| Crystal | Symmetry | Functional | States at the Fermi level [per eV per atom] |
|---|---|---|---|
| platinum phosphide Pt3P2 | C2/c | DFT (r2SCAN) | 0.25 |
| HfZrP2 | P-3m1 | DFT (r2SCAN) | 0.29 |
| MnNi6Rh2 | C2/m | DFT (r2SCAN) | 0.99 |
| B2 TiCo | Pm-3m | DFT (r2SCAN) | 0.58 |